DFT results

Cd$_2$AsCl [P3m1]
functional: PBE
lattice constant a: 4.513 Å
lattice constant c: 7.102 Å
density: 4.442 g/cm³
mean distance to the nearest neighbour: 2.650 Å

WTeMo$_2$O$_{12}$ [Cm], biaxially strained by -1.5% in the (001) plane, cell otherwise fixed
functional: PET-MAD-S 1.6 (machine-learned potential)
energy relative to the unstrained cell: 8.469 meV/atom
mean in-plane stress, positive in tension: -6.811 GPa

ordered GaP$_{0.25}$As$_{0.75}$ [Amm2], +3.6% axial strain along [100] at fixed cross-section
functional: SevenNet-l3i5 (machine-learned potential)
energy relative to the unstrained cell: 10.08 meV/atom
uniaxial stress, positive in tension: 3.833 GPa

ordered Hf$_{0.5}$Ti$_{0.5}$SSe, freestanding sheet, uniaxial Δa/a$_0$ = +1%, with a the shortest lattice vector
functional: r2SCAN
energy relative to the unstrained cell: 0.801 meV/atom
uniaxial stress, positive in tension: 0.770 N/m

ordered In$_{1.25}$Ga$_{0.75}$O$_3$ [P1], biaxially strained by +2% in the (001) plane, cell otherwise fixed
functional: PBE
mean distance to the nearest neighbour: 2.065 Å
shortest distance from In to its first shell of neighbours: 2.168 Å
longest distance from In to its first shell of neighbours: 2.407 Å

Hf$_3$P$_2$S$_3$ [P$\bar{6}$2m]
functional: r2SCAN
density of states within about 0.2 eV of the Fermi level: 0.127 states/eV per atom

ordered Cd$_{0.5}$Hg$_{0.5}$S$_{0.5}$Te$_{0.5}$ [R3m], -1.5% isotropic strain within the (0001) plane
functional: PBE
volume: 31 Å³ per atom

VCuCl$_2$F [C2/m], P = 1.5 GPa
functional: r2SCAN
lattice constant a: 7.958 Å
lattice constant b: 6.759 Å
lattice constant c: 6.676 Å
density: 3.930 g/cm³
mean distance to the nearest neighbour: 2.232 Å
shortest distance from Cu to its first shell of neighbours: 2.394 Å

KLaSn$_2$O$_6$ [I$\bar{4}$2m], -2.25% isotropic strain within the (001) plane
functional: PBEsol
volume: 13 Å³ per atom

chalcopyrite magnesium silicon phosphide, -1.5% isotropic strain within the (001) plane
functional: PBE
static dielectric constant: 11

Hf3ZrO8 [P1], P1 order with 41% unlike pairs
functional: HSE06@PBE
theoretical band gap: 5.8 eV

ScHf$_3$Al$_{12}$ [P4mm], -3% axial strain along [001] at fixed cross-section
functional: PBEsol
density of states within about 0.4 eV of the Fermi level: 0.295 states/eV per atom

ZrTiWN3 [P3m1]
functional: PBEsol
formation energy: -1.3 eV per atom

Ti3Nb2C2N3 [R3m], +0.75% biaxial strain in the (0001) plane
functional: MACE-MPA-0 (machine-learned potential)
energy relative to the unstrained cell: 1.720 meV/atom
mean in-plane stress, positive in tension: 3.530 GPa

hafnium tetrachloride [P2/c], -3% [001] uniaxial strain
functional: optB88-vdW
theoretical smallest direct gap: 4.014 eV

SrPbTi$_2$O$_6$ [I$\bar{4}$2m], +1.5% isotropic strain within the (001) plane
functional: PBEsol
energy relative to the unstrained cell: 4.892 meV/atom
mean in-plane stress, positive in tension: 4.594 GPa